Calculated properties

Q: What does rev-vdW-DF2 give for cleavage of fluorine from surface-bound AlCl2F, with AlCl2 and F both staying adsorbed, on Al3Ti(110) terminated by aluminum?
A: The Al-F distance in the transition state (breaking bond) is 3.10 Å, the magnitude of the transition state's imaginary frequency (rigid slab) is 118 cm-1, the net Bader charge on the adsorbate in the transition state is -1.61 e and the zero-point correction to the forward barrier is -0.02 eV.

Task: estimate the rev-vdW-DF2 result for the dissociation of adsorbed Al(N(CH3)2)2F into adsorbed Al(N(CH3)2)2 and F on Al-terminated RuAl(100).
Answer: Al-F distance in the transition state (breaking bond) 3.49 Å, magnitude of the transition state's imaginary frequency (rigid slab) 94 cm-1, net Bader charge on the adsorbate in the transition state -0.88 e and zero-point correction to the forward barrier -0.04 eV

Q: What does rev-vdW-DF2 give for Al(CH3)F* dissociation to Al(CH3)* + F* at the (111) surface of rhodium?
A: The Al-F distance in the transition state (breaking bond) is 3.70 Å, the magnitude of the transition state's imaginary frequency (rigid slab) is 77 cm-1, the net Bader charge on the adsorbate in the transition state is 0.67 e and the zero-point correction to the forward barrier is -0.03 eV.

Task: estimate the rev-vdW-DF2 result for AlFI(ads) → AlI(ads) + F(ads) on RhAl(110) with mixed Al/Rh termination.
Answer: Al-F distance in the transition state (breaking bond) 2.52 Å, magnitude of the transition state's imaginary frequency (rigid slab) 144 cm-1, net Bader charge on the adsorbate in the transition state 0.03 e and zero-point correction to the forward barrier -0.02 eV

Q: What does rev-vdW-DF2 give for AlH2F* dissociation to AlH2* + F* at the (0001) surface of ruthenium?
A: The Al-F distance in the transition state (breaking bond) is 2.76 Å, the magnitude of the transition state's imaginary frequency (rigid slab) is 91 cm-1, the net Bader charge on the adsorbate in the transition state is 0.11 e and the zero-point correction to the forward barrier is -0.04 eV.

Task: estimate the rev-vdW-DF2 result for Al(CH3)F* dissociation to Al(CH3)* + F* at the (321) surface of molybdenum.
Answer: Al-F distance in the transition state (breaking bond) 2.14 Å, magnitude of the transition state's imaginary frequency (rigid slab) 45 cm-1, net Bader charge on the adsorbate in the transition state -0.13 e and zero-point correction to the forward barrier -0.01 eV

Task: estimate the rev-vdW-DF2 result for the surface reaction Al(CH3CH(CH2)CH3)F2(ads) → Al(CH3CH(CH2)CH3)F(ads) + F(ads) on IrAl(110) with Al/Ir termination.
Answer: Al-F distance in the transition state (breaking bond) 3.09 Å, magnitude of the transition state's imaginary frequency (rigid slab) 64 cm-1, net Bader charge on the adsorbate in the transition state -0.37 e and zero-point correction to the forward barrier -0.01 eV

Q: What does rev-vdW-DF2 give for AlHF2* dissociation to AlHF* + F* at the (111) surface of iridium (remark: the barrier may be too low, as DFT didn't follow the whole path; the barrier may be far too high, as the path may not begin at the reactant's lowest pose)?
A: The Al-F distance in the transition state (breaking bond) is 2.92 Å, the magnitude of the transition state's imaginary frequency (rigid slab) is 96 cm-1, the net Bader charge on the adsorbate in the transition state is 0.14 e and the zero-point correction to the forward barrier is -0.04 eV.